First-principles data

Mg2HfSn2Se8 [P21], interstitial Cu / r2SCAN+rVV10 (remark: may include the filling of a band) / single-atom copper binding energy in the host: -0.04 eV